compound & symmetry & lab value & functional & bulk modulus B [GPa] \\
\hline
Cs$_2$FCl & No. 166 & - & PBE & 16 \\
wurtzite gallium monoarsenide & No. 186 & GaAs (phase not stated): bulk modulus 76.9 GPa (77 K) & PET-MAD-S 1.6 (machine-learned potential) & 64 \\
palladium diantimonide (PdSb$_2$) & No. 15 & - & PET-OMat-S (machine-learned potential) & 41 \\
In4PAs3 & I-42m & - & PBE & 51 \\